Calculated properties

When Co$_2$VHfSi$_2$ in Pmn2$_1$ is calculated with TPSS (remark: doubtful: it includes the strain energy of another functional's geometry), the mixing energy relative to HfCoSi and VCoSi in the Pnma structure is 31.42 meV per atom.